Calculated properties

formula; space group; system; experiment; method; result
C16H11N3; P-1; at 3 GPa; -; r²SCAN+D3(BJ); computed smallest direct gap 1.685 eV
Al₄Co₃Fe; P4/mmm, #123; -; -; PBEsol; volume 11.3 Å³/atom
GaHgTe₂; I4/mcm, #140; -; -; HSE06; density of states within about 0.2 eV of the Fermi level 0.319 states/eV per atom
CoMo₃Ru₄; Cmm2, #35; -; -; MACE-MPA-0 (machine-learned potential); energy of formation 0.12 eV/atom
Pd₅Si; P6̄2m, #189; -; Pd5Si (monoclinic, P21): density 10.76 g/cm³ (calculated from X-ray cell); PBEsol; "density 11.01 g/cm³; mean distance to the nearest neighbour 2.682 Å; lattice constant a 4.695 Å; lattice constant c 4.428 Å; mean distance from the Pd site to its 12 nearest neighbours 2.713 Å"
Cs3H2F; I4/mmm; -; -; GW (G₀W₀@PBEsol); "computed smallest direct gap 4.766 eV; median energy of the optical transitions 13.20 eV"
IrO₈Ti₂W; Cmm2, #35; under 20 GPa pressure; -; r²SCAN; "lattice constant a 6.484 Å; lattice constant b 6.504 Å; lattice constant c 5.759 Å; density 8.202 g/cm³; mean distance to the nearest neighbour 1.908 Å; shortest distance from Ti to its first shell of neighbours 1.861 Å"
PdSi₂Zr₂; Immm, #71; -; -; SevenNet-0 (machine-learned potential); elastic Debye temperature 378.6 K
α-OPb; -; -; -; rVV10; mean electron mass 0.31 m_e
Al₂O₆SnZn; R3, #146; -; -; HSE06; "computed smallest direct gap 4.627 eV; median energy of the optical transitions 12.98 eV"
Al₃Ba₃Ge₂SiZn₆; C2, #5; -; -; PBEsol; density of states within about 0.4 eV of the Fermi level 0.321 states/eV per atom
Hg₂P₄SiSn; Ama2, #40; -; -; PET-MAD-S 1.6+D3(BJ) (machine-learned potential); volume 22.9 Å³/atom
Ge₅SrTe₆; C2/m, #12; -; -; HSE06; "density 5.848 g/cm³; mean distance to the nearest neighbour 2.895 Å; lattice constant a 7.582 Å; lattice constant b 12.88 Å; lattice constant c 7.465 Å; β of the conventional cell 108.7 °"
Ba₂LaO₆Ta; P2₁/c, #14; [001]–[010] shear strain: +4.5%; -; r²SCAN; "hole mass (harmonic mean over directions) 1.952 m_e; energy relative to the unstrained cell 3.518 meV/atom; shear stress 1.787 GPa"
AsIn₂Sb; F4̄3m, #216; -; -; r²SCAN; volume 31.8 Å³/atom
Pb₃Pd₂; P6₃/mmc, #194; -; -; HSE06; volume 24.0 Å³/atom